Within r2SCAN, the Rh$_{2}$TiAl (101) surface in I4/mmm (top layer half a layer of Ti, then Rh) is found to have a workfunction of 3.25 eV.